Simulation summary

When CaCu<sub>2</sub>Al [P6<sub>3</sub>/mmc, hexagonal] is calculated with r2SCAN+D4 (remark: doubtful), the DOS near E<sub>F</sub> (about ±0.4 eV) is 0.432 states/eV per atom.

We ran HSE on Pb substituting for Ga in Zr2InGa2 [P4/mbm] (1 in 12) (remark: doubtful: it includes the strain energy of another functional's geometry) and found that its substitution energy E<sub>sub</sub> is 1.94 eV.

We ran vdW-DF3-opt1 on the (100) surface of MoIr<sub>4</sub>Cu<sub>3</sub>Al<sub>4</sub> [C2, monoclinic] (thickness t = 4.1 Å) and found that its electron work function is 4.92 eV.

We ran r2SCAN+rVV10 on the (11-20) surface of Ti<sub>2</sub>Fe<sub>3</sub>Sb<sub>2</sub> [R3m, rhombohedral] (thickness t = 8.3 Å) and found that its ionization energy is 4.17 eV.

We ran GGA-PBEsol on the (100) surface of RhCo8 [I4/mmm] (3.7 Å film) and found that its electron work function is 4.46 eV.

When the (010) surface of TiW2NbO8 [Cmm2] (3.4 Å film) is calculated with DFT-LDA, the electron work function is 5.22 eV.

We ran PBEsol+D3(BJ) on the (10-10) surface of Ca3N2 [R-3c] (7.1 Å film) and found that its conduction band minimum below the vacuum level is 2.11 eV.

When trigonal Cs2ThI6(0001) surface [P-3m1, No. 164] (film thickness 13.7 Å) is calculated with r²SCAN, the ionization energy is 6.16 eV.

We ran GGA-PBEsol on ScNi<sub>2</sub>Ge<sub>2</sub> [I4/mmm, tetragonal] (remark: without LO-TO splitting) and found that its maximum zone-center phonon frequency (no LO-TO splitting) is 286 cm-1.

We ran HISS on an In atom occupying a Tl lattice site in YbPdTl [P31m, trigonal] (substitution level 1/9) and found that its DOS near E<sub>F</sub> (about ±0.4 eV) is 0.373 states/eV per atom.

We ran HSE on RhPt [P4/nmm, tetragonal] and found that its calculated energy band gap is 0.00 eV.

When a Cd atom occupying a Ga lattice site (site 1 of 3) in InGa<sub>3</sub>As<sub>3</sub>Sb [R3m, rhombohedral] (substitution level 1/12) is calculated with GGA-PBEsol, the DOS near E<sub>F</sub> (about ±0.4 eV) is 0.091 states/eV per atom.

When Sb substituting for Ge (site 1 of 2) in Al2Ge2O7 [P21/m] (1 in 8) is calculated with DFT-LDA (remark: doubtful: it includes the strain energy of another functional's geometry), the substitution energy E<sub>sub</sub> is 2.36 eV.

When NbAu2 [Cmcm] is calculated with GGA-PBEsol, the softest optical mode frequency at q = 0 (negative if unstable) is 69.81 cm-1.

We ran HSE on the (101) surface of Sc5IrZn4 [P4/mmm] (12.8 Å film) and found that its DOS near E<sub>F</sub> (about ±0.2 eV) is 0.482 states/eV per atom.

When a neutral Sb monovacancy (site 3 of 4) in Sb<sub>8</sub>Se<sub>3</sub> [C2/m, monoclinic] (supercell of 44 atoms) is calculated with DFT-LDA, the DOS near E<sub>F</sub> (about ±0.4 eV) is 0.251 states/eV per atom.

We ran HSE12 on a Sn atom occupying an In lattice site (10-fold site) in RhIn<sub>5</sub> [I4/mcm, tetragonal] (substitution level 1/20) (remark: doubtful) and found that its DOS near E<sub>F</sub> (about ±0.4 eV) is 0.327 states/eV per atom.

When Bi substituting for Mo in 3R-MoS2 [R3m] (1 in 12) is calculated with DFT-LDA (remark: doubtful: it includes the strain energy of another functional's geometry), the substitution energy E<sub>sub</sub> is 6.41 eV.

We ran GGA-PBEsol on Ti<sub>3</sub>TaN [Pm-3m, cubic] and found that its calculated energy band gap is 0.00 eV.

When L21 Rh<sub>2</sub>CuSn is calculated with HSE, the DOS near E<sub>F</sub> (about ±0.4 eV) is 0.277 states/eV per atom.

We ran r2SCAN+SOC on a Sc atom occupying a Ca lattice site in Ca<sub>2</sub>In<sub>8</sub>Sn [Cmmm, orthorhombic] (substitution level 1/6) and found that its DOS near E<sub>F</sub> (about ±0.4 eV) is 0.466 states/eV per atom.

We ran r2SCAN+D3(BJ) on the (010) surface of Ba<sub>2</sub>GeO<sub>2</sub>S<sub>2</sub> [P2<sub>1</sub>/m, monoclinic] (thickness t = 12.2 Å) and found that its ionization energy is 5.90 eV.

We ran GGA-PBEsol on a Gd atom occupying a Hf lattice site in cotunnite hafnium dioxide [Pnma, orthorhombic] (6.25% Gd substitution) and found that its unit-cell edge length a is 5.552 Å, its unit cell dimension b is 3.312 Å, its lattice constant c is 6.481 Å, its avg. dopant–NN distance (9 neighbors) is 2.360 Å and its change in average atomic volume is 1.450 %.

When the (11-20) surface of Pb<sub>2</sub>CdSn<sub>2</sub>S<sub>5</sub> [R-3m, rhombohedral] (thickness t = 8.1 Å) is calculated with GGA-PBEsol, the γ<sub>surf</sub> is 0.29 J/m².

When Ag substituting for Tl (site 2 of 2) in AuTlSb [Pna21] (1 in 8) is calculated with AM05 (remark: doubtful: it includes the strain energy of another functional's geometry), the substitution energy E<sub>sub</sub> is 0.86 eV.

We ran optB86b-vdW on Hf2Rh2Au [P4/mbm] (remark: doubtful: it includes the strain energy of another functional's geometry) and found that its formation energy is -0.74 eV per atom.

We ran HSE on the (010) surface of Sc<sub>5</sub>BiTe<sub>4</sub> [Immm, orthorhombic] (thickness t = 11.7 Å) and found that its electron work function is 3.43 eV.

When the (110) surface of FeCu<sub>8</sub> [I4/mmm, tetragonal] (thickness t = 10.7 Å) is calculated with EAM (force field) (remark: not the ground state), the γ<sub>surf</sub> is 1.50 J/m².

When a film, in (100) orientation, of CsAgBr<sub>2</sub> (approximately 10 Å thick) is calculated with DFT-LDA, the calculated energy band gap is 2.01 eV.

We ran r2SCAN+D3(BJ)-ATM on a neutral native O interstitial in BaPtBiO<sub>6</sub> [P312, trigonal] (pure-element reservoirs, 27-atom supercell) and found that its defect formation enthalpy ΔH<sub>f</sub> is 0.60 eV.

When a Ca atom occupying a Na lattice site in RbNa<sub>2</sub>AuO<sub>2</sub> [Pnnm, orthorhombic] (substitution level 1/16) is calculated with DD-RSH-CAM (remark: doubtful), the total spin moment m<sub>s</sub> of the cell is 1 μB.

When a Ba atom occupying a K lattice site in KHgC<sub>2</sub>N<sub>2</sub>I [Cmcm, orthorhombic] (substitution level 1/6) is calculated with PET-MAD-S 1.6 (machine-learned potential), the substitution energy E<sub>sub</sub> is -2.69 eV.